| crystal | symmetry | system | theory | result | measured |
|---|---|---|---|---|---|
| Sr2ZrTaO6 | C2/m | - | DFT-r2SCAN | absorption of a small sphere in water (400 to 700 nm) 3.2 μm²/μm³; absorption of a small sphere in water (700 to 1350 nm) 37 μm²/μm³ | - |
| kapellasite (Cu3Zn(OH)6Cl2) | - | - | r2SCAN+rVV10 | site moments (Cu) 0.70 μB; site moments (O) 0.07 μB | - |
| BaZn2Sn2 | I4/mmm | - | DFT-r2SCAN | interband ε2 (3 eV) 16; interband ε2 (5 eV) 5.2 | - |
| CsCo2PdBr8 | R-3 | - | r2SCAN+U+rVV10 | quadrupole coupling size (Co) 13.8 MHz; highest NQR line (Co) 2.87 MHz | - |
| Fr2CuF6 | I4/mmm | - | DFT-r2SCAN | mean Bader charge (Fr) 0.96 e; mean Bader charge (Cu) 1.81 e; mean Bader charge (F) -0.62 e | - |
| EuNi9In2 | P4/mbm | 151Eu Mössbauer spectrum | DFT-r2SCAN | isomer shift against EuF3 (Eu) -4.8 mm/s; quadrupole coupling (Eu) -4.84 mm/s; field gradient Vzz (Eu) -3.85 ×10²¹ V/m²; field gradient's asymmetry (Eu) 0.00 | - |
| ZrNbPt4 | C2/m | - | DFT-r2SCAN | mean interband ε2 from 800 to 2500 nm 16 | - |
| TlPa2Cl8 | P-1 | - | r2SCAN+rVV10 | nearest neighbours (Pa–Cl) 2.77 Å; nearest neighbours (Tl–Cl) 3.24 Å | - |
| Ba6Ag5Ge | Immm | - | DFT-r2SCAN | mean Bader basin volume (Ba) 29.8 Å³; mean Bader basin volume (Ag) 37.2 Å³; mean Bader basin volume (Ge) 40.7 Å³ | - |
| SrHfF6 | Fm-3m | - | DFT-r2SCAN | calculated least direct gap with spin-orbit coupling 8.04 eV | - |
| C6H4N2O5 | P212121 | - | DFT-HSE06 | calculated band gap 3.1 eV | - |
| La3IrPt2Sn3 | P-62m | - | DFT-r2SCAN | reflectance (450 nm) 48 %; reflectance (550 nm) 46 %; reflectance (633 nm) 53 %; reflectance (650 nm) 54 % | - |
| Ba2GaSbS5 | Cmc21 | - | r2SCAN+rVV10 | electron mass (along a) 0.18 m_e; electron mass (along c) 0.70 m_e; electron mass (along b) 1.4 m_e | - |
| BaLaAgS3 | Pnma | - | r2SCAN+rVV10 shifted to the HSE06 gap | calculated onset above band gap 0.50 eV; onset of direct absorption at 10 per μm 3.89 eV; direct absorption at 589 nm 0.00 per μm; efficiency of an ideal solar cell 0.5 μm thick by direct absorption 3.0 % | - |
| HoPd3S4 | Pm-3n | - | DFT-r2SCAN | reflectance (450 nm) 38 %; reflectance (550 nm) 39 %; reflectance (633 nm) 43 %; reflectance (650 nm) 41 % | - |
| LiTiI4 | P2/m | - | DFT-HSE06 | sizes of the largest moments within atomic spheres (Ti) 0.94 μB | - |
| Cs2TcICl5 | I4mm | - | r2SCAN+rVV10 | largest spin moment within a sphere 2.08 μB | - |
| VAs | I41md | - | DFT-r2SCAN | mean Bader basin volume (V) 10.8 Å³; mean Bader basin volume (As) 19.6 Å³ | - |
| Sc2ON | C2/c | - | DFT-r2SCAN | reflectance (450 nm) 4 %; reflectance (550 nm) 70 %; reflectance (633 nm) 83 %; reflectance (650 nm) 85 % | - |
| Sr2Bi2O2Se3 | C2/m | - | r2SCAN+SOC | valence spin splitting 0.00 meV; valence spin splitting coefficient α 0.00 eV Å; conduction spin splitting 0.00 meV; conduction spin splitting coefficient α 0.00 eV Å | - |
| Ba3MoN3 | P63/m | - | r2SCAN+rVV10 | mean Bader charge (Ba) 1.24 e; mean Bader charge (Mo) 1.22 e; mean Bader charge (N) -1.58 e | - |
| Ti6IrSn | Pm-3 | - | DFT-r2SCAN | states at Fermi level with spin-orbit coupling 1.08 per eV per atom | - |
| KNa3Al4Si4O16 | P63 | - | DFT-r2SCAN | energy above hull 0.0 meV/atom; cohesive energy 5.94 eV/atom; density 2.69 g/cm³ | density 2.623 g/cm³ (nepheline, X-ray density) |
| KPuTeCl2 | Cmcm | - | r2SCAN+rVV10 | site moments (Pu) 4.68 μB; site moments (Te) -0.10 μB | - |
| U3Pt3Sb4 | I-43d | - | DFT-HSE06 | calculated least direct gap 1.22 eV | - |
| TiIn | P4/mmm | - | DFT-r2SCAN | log moment slope with log volume 1.92; hydrostatic bulk modulus 93.3 GPa | - |
| Ba2RhBiN | P4/mmm | - | r2SCAN+rVV10 | interband ε2 (0.5 eV) 25; interband ε2 (0.75 eV) 15; interband ε2 (1 eV) 14; interband ε2 (1.25 eV) 7.5; interband ε2 (1.5 eV) 6.0; interband ε2 (2 eV) 5.0 | - |
| TaV5Ru6 | Cmmm | - | DFT-r2SCAN | mean Bader charge (Ta) 1.24 e; mean Bader charge (V) 1.11 e; mean Bader charge (Ru) -1.13 e | - |
| Gd2V2O7 | C2 | - | DFT-HSE06 | calculated least direct gap 2.57 eV | - |
| Fe3Zn4 | P63/m | - | DFT-r2SCAN | states at the Fermi level 0.41 per eV per atom | - |
| Ba2AgAu6Si | R-3m | - | DFT-r2SCAN | resistivity times mean free path along worst axis 37.5 ×10⁻¹⁶ Ω m² | - |
| YHPo | P-6m2 | - | DFT-r2SCAN | electron density of states mass 1.3 m_e; effective density of conduction states at 300 K 3.7e+19 per cm³; distance to the next conduction band 0.00 eV; hole mass 0.28 m_e; hole density of states mass 0.32 m_e; effective density of valence states at 300 K 4.6e+18 per cm³ | - |